| Formula | System | Theory | Remark | Result |
|---|---|---|---|---|
| InGaZnO₄ (amorphous, low density, 4.75 g/cm³) | In atom (bonded to 4 O; to 5 O without the defect; 2.59 Å from the defect) at an O vacancy holding two H (charge +2; as one H on metal and a hydroxyl; the missing O was bonded to 2 In, 1 Ga and 1 Zn; nearest metals Zn at 2.0 Å, Ga at 2.1 Å, In at 2.6 Å, In at 2.7 Å and Ga at 3.3 Å) | DFT (r2SCAN) | such values missed their lab check, which had only other elements; a learned potential made the glass | ¹¹⁵In quadrupolar coupling constant C_Q 395 MHz; EFG asymmetry parameter η 0.51 |
| amorphous In-Ga-Zn-O (In:Ga:Zn = 4:1:1) | In atom (bonded to 6 O; 3.97 Å from the defect) at interstitial H (charge -1; as a hydroxyl; nearest metals Ga at 2.5 Å, Zn at 2.7 Å, In at 2.7 Å, Zn at 3.1 Å and In at 3.2 Å) | DFT (r2SCAN) | such values missed their lab check, which had only other elements; a learned potential made the glass; it may ionize in a larger cell; metals trap two of the electrons, and in HSE06 such forms are almost never as stable as charge +1 | ¹¹⁵In quadrupolar coupling constant C_Q -231 MHz; EFG asymmetry parameter η 0.81 |
| amorphous In-Ga-Zn-O (In:Ga:Zn = 10:1:1) | In atom (bonded to 5 O at 2.04 to 2.25 Å), pristine, quenched model 4 | DFT (r2SCAN) | such values missed their lab check, which had only other elements; a learned potential made the glass | ¹¹⁵In quadrupolar coupling constant C_Q 390 MHz; EFG asymmetry parameter η 0.29 |
| amorphous oxide of In and Ga in the atomic ratio 1:1 | In atom (bonded to 4 O; to 5 O without the defect; 3.89 Å from the defect) at an O vacancy holding one H (charge -1; as H on metal; the missing O was bonded to 1 In and 2 Ga; nearest metals In at 1.5 Å, Ga at 1.7 Å, Ga at 2.7 Å, Ga at 3.5 Å and In at 3.7 Å) | HSE06 on r²SCAN geometries | such values missed their lab check, which had only other elements; a learned potential made the glass; metals trap two of the electrons, and in HSE06 such forms are almost never as stable as charge +1 | ¹¹⁵In quadrupolar coupling constant C_Q 279 MHz |
| amorphous In-Ga-Zn-O (In:Ga:Zn = 4:2:3) | In atom (bonded to 5 O; to 6 O without the defect; 2.48 Å from the defect) at an O vacancy holding one H (charge +1; as H on metal; the missing O was bonded to 3 In and 1 Zn; nearest metals In at 1.9 Å, Zn at 2.0 Å, In at 2.5 Å, In at 3.1 Å and Zn at 3.5 Å) | LAK on r²SCAN geometries | such values missed their lab check, which had only other elements; a learned potential made the glass | ¹¹⁵In quadrupolar coupling constant C_Q 233 MHz |
| amorphous oxide of In and Zn in the atomic ratio 1:1 | In atom (bonded to 6 O at 2.14 to 2.44 Å), pristine, quenched model 2 | DFT (r2SCAN) | such values missed their lab check, which had only other elements; a learned potential made the glass; the sign means little, as η is near 1 | ¹¹⁵In quadrupolar coupling constant C_Q -187 MHz; EFG asymmetry parameter η 0.95 |
| amorphous oxide of In and Ga in the atomic ratio 3:1 | In atom (with a share of the trapped electrons; neighbours O at 2.08, 2.22, 2.26 and 2.29 Å; nearest metal In at 2.88 Å; 1.91 Å from the defect) at an O vacancy (charge 0; the missing O was bonded to 3 In and 1 Ga; nearest metals In at 1.9 Å, In at 2.2 Å, In at 2.5 Å, Ga at 3.1 Å and Ga at 3.5 Å) | LAK on r²SCAN geometries | such values missed their lab check, which had only other elements; a learned potential made the glass; it may ionize in a larger cell; includes a lasting rearrangement of the glass; the sign means little, as η is near 1 | ¹¹⁵In quadrupolar coupling constant C_Q -208 MHz; EFG asymmetry parameter η 0.98 |
| In₂O₃ (amorphous) | In atom (neighbours O at 2.12, 2.15, 2.30, 2.31, 2.39 and 2.58 Å; H at 1.84 Å; nearest metal In at 3.14 Å; 1.84 Å from the defect) at interstitial H (charge -1; as H on metal; nearest metals In at 1.8 Å, In at 2.0 Å, In at 2.2 Å, In at 3.0 Å and In at 3.4 Å) | DFT (r2SCAN) | such values missed their lab check, which had only other elements; a learned potential made the glass; usually not the lowest form at this charge; includes a lasting rearrangement of the glass; the sign means little, as η is near 1 | ¹¹⁵In quadrupolar coupling constant C_Q 221 MHz; EFG asymmetry parameter η 0.95 |
| amorphous In-Ga-Zn-O (In:Ga:Zn = 1:2:1) | In atom (bonded to 6 O; 2.85 Å from the defect) at interstitial H (charge -1; as H on metal; nearest metals Zn at 1.6 Å, In at 1.9 Å, Ga at 2.8 Å, In at 2.9 Å and In at 2.9 Å) | LAK on r²SCAN geometries | such values missed their lab check, which had only other elements; a learned potential made the glass; usually not the lowest form at this charge | ¹¹⁵In quadrupolar coupling constant C_Q 147 MHz |
| amorphous In-Ga-Zn-O (In:Ga:Zn = 5:1:6) | In atom (bonded to 5 O; 2.71 Å from the defect) at an O vacancy (charge 0; the missing O was bonded to 1 In, 1 Ga and 1 Zn; nearest metals Zn at 1.5 Å, Ga at 1.7 Å, In at 2.7 Å, Zn at 3.2 Å and Zn at 3.4 Å) | HSE06 on r²SCAN geometries | such values missed their lab check, which had only other elements; a learned potential made the glass; it may ionize in a larger cell | ¹¹⁵In quadrupolar coupling constant C_Q 264 MHz |
| amorphous In-Ga-Zn-O (In:Ga:Zn = 3:1:2) | In atom (bonded to 6 O at 2.06 to 2.58 Å), pristine, quenched model 7 | DFT (r2SCAN) | such values missed their lab check, which had only other elements; a learned potential made the glass; the sign means little, as η is near 1 | ¹¹⁵In quadrupolar coupling constant C_Q 293 MHz; EFG asymmetry parameter η 0.97 |
| amorphous In-Ga-Zn-O (In:Ga:Zn = 2:1:1) | In atom (bonded to 5 O at 2.08 to 2.18 Å), pristine, quenched model 5 | DFT (r2SCAN) | such values missed their lab check, which had only other elements; a learned potential made the glass | ¹¹⁵In quadrupolar coupling constant C_Q 159 MHz; EFG asymmetry parameter η 0.66 |